Crystal & Symmetry & System & Functional & Remark & Result \\
\hline
cubic PbS(100) on an orthorhombic CaCl$_2$(010) substrate & - & - & r2SCAN+rVV10 with HSE06 band edges & - & VBO (film relative to the substrate) 2.93 eV; CBO (film relative to the substrate) -3.67 eV \\
monoclinic La$_2$SiO$_5$(100) contacted by cubic LaPb$_3$(110) & - & - & r2SCAN+rVV10 with HSE06 band edges & this method failed a lab check: a barrier's change between two metals on one substrate & Schottky barrier to the conduction band 1.56 eV; Schottky barrier to the valence band 4.68 eV \\
cubic NbFeSb(110) on a TiO$_2$(110) [P4$_2$/mnm] substrate & - & - & r2SCAN+rVV10 with HSE06 band edges & - & VBO (film relative to the substrate) 2.38 eV; CBO (film relative to the substrate) 0.258 eV \\
HfSi contact on Si(001), with segregated W & - & - & r2SCAN with HSE06 band edges & this method failed a lab check: a barrier's change on adding atoms & Schottky barrier to the conduction band 0.449 eV; Schottky barrier to the valence band 0.670 eV \\
cubic rubidium hexachloroplatinate (111) on trigonal magnesium chloride (0001) & - & - & r2SCAN+rVV10 & - & work of interfacial separation 0.199 J/m^2; minimum distance across the interface d$_{min}$ 3.63 Å; dipole-induced potential shift at the interface 0.145 eV \\
LaBN$_2$ & P-1 & - & r2SCAN+rVV10 & - & K$_0$ 133 GPa \\
hexagonal YInO$_3$(10-10) on a tetragonal Cu$_2$ZnGeTe$_4$(100) substrate & - & - & r2SCAN+rVV10 with HSE06 band edges & - & VBO (film relative to the substrate) -2.57 eV; CBO (film relative to the substrate) 0.611 eV \\
tetragonal Ba$_2$SnO$_4$(001)/cubic BN(100) stack & - & - & r2SCAN+rVV10 & - & work of interfacial separation 1.34 J/m^2; minimum distance across the interface d$_{min}$ 1.39 Å; dipole-induced potential shift at the interface -3.66 eV \\
GaAs$_{1-x}$Sb$_x$ (x = 0.8125)/GaP$_{1-x}$Sb$_x$ (x = 0.4375) heterojunction on In$_{0.9375}$Ga$_{0.0625}$P(110) & - & - & HSE06 + spin-orbit coupling & - & CBO (second layer relative to the first layer) -0.0976 eV; VBO (first layer relative to the second layer) 0.476 eV; theoretical band gap of the first layer 0.575 eV; theoretical band gap of the second layer 0.954 eV \\
monoclinic Ni$_3$Sn$_4$(001)/tetragonal InGaAs$_2$(100) [zincblende (110)] stack & - & - & r2SCAN+rVV10 & - & minimum distance across the interface d$_{min}$ 2.62 Å; dipole-induced potential shift at the interface -0.264 eV \\
A15 Nb$_3$Te & - & partner: MgO(001), face: (1 1 0) & r2SCAN+rVV10 & - & work of adhesion W$_{ad}$ on MgO(001) (r2SCAN+rVV10) 1.56 J/m^2; r2SCAN+rVV10 wetting ratio with MgO(001) 0.40 \\
trigonal GeO$_2$(10-10)/rhombohedral ZnSnF$_6$(01-12) stack & - & - & r2SCAN+rVV10 & - & minimum distance across the interface d$_{min}$ 1.82 Å \\
P4/nmm BaHBr(101) on Pnnm RuSb2(010) & - & - & r2SCAN+rVV10 with HSE06 band edges & - & VBO (film relative to the substrate) -1.97 eV; CBO (film relative to the substrate) 1.58 eV \\
orthorhombic CuSe$_2$(010)/tetragonal La$_2$O$_2$Te(103) stack & - & - & r2SCAN+rVV10 & - & minimum distance across the interface d$_{min}$ 2.71 Å; dipole-induced potential shift at the interface 0.952 eV \\
P4/mmm K2PtCl4(201) on F-43m InP(110) & - & - & r2SCAN+rVV10 & - & work of interfacial separation 0.252 J/m^2; minimum distance across the interface d$_{min}$ 2.74 Å; dipole-induced potential shift at the interface -1.30 eV \\
cubic CsPbBr$_3$(110) on an orthorhombic ScAlN$_2$(010) [wurtzite (10-10)] substrate & - & - & r2SCAN+rVV10 with HSE06 band edges & - & VBO (film relative to the substrate) 0.774 eV; CBO (film relative to the substrate) -2.41 eV \\
hexagonal Ti(0001)/trigonal PtTe$_2$(0001) stack & - & - & r2SCAN+rVV10 & - & work of interfacial separation 2.28 J/m^2; minimum distance across the interface d$_{min}$ 2.65 Å; contact potential difference Φ(film) − Φ(substrate) 0.146 eV \\
tetragonal copper zinc germanium sulfide (001) on monoclinic Zn₃Mo₂O₉(001) & - & - & r2SCAN+rVV10 & - & work of interfacial separation 0.489 J/m^2; minimum distance across the interface d$_{min}$ 2.07 Å; dipole-induced potential shift at the interface 0.737 eV \\
trigonal PtSe$_2$(0001)/orthorhombic Cu$_2$MgSiS$_4$(010) stack & - & - & r2SCAN+rVV10 & - & minimum distance across the interface d$_{min}$ 2.48 Å; dipole-induced potential shift at the interface -0.202 eV \\
orthorhombic Ca$_2$Sn(100)/cubic SrSe(100) stack & - & - & r2SCAN+rVV10 & - & work of interfacial separation 0.633 J/m^2; minimum distance across the interface d$_{min}$ 2.86 Å; dipole-induced potential shift at the interface 0.400 eV \\
cubic Na(100)/tetragonal Mo$_2$B(001) stack, lattice match 4 & - & - & r2SCAN+rVV10 & - & work of interfacial separation 1.31 J/m^2; minimum distance across the interface d$_{min}$ 2.93 Å; contact potential difference Φ(film) − Φ(substrate) -2.27 eV \\
trigonal ZrTe$_2$(0001)/trigonal La$_2$O$_3$(0001) stack & - & - & r2SCAN+rVV10 & - & minimum distance across the interface d$_{min}$ 3.53 Å; dipole-induced potential shift at the interface 0.0286 eV \\
orthorhombic NbB(010)/tetragonal InGaAs$_2$(100) [zincblende (110)] stack, lattice match 2 & - & - & r2SCAN+rVV10 & this method failed a lab check: work of separation & work of interfacial separation 2.95 J/m^2 \\
Mn6GeSi & P4/mmm & (001) surface & DFT (r2SCAN) & - & E$_{surf}$ 1.78 J/m^2 \\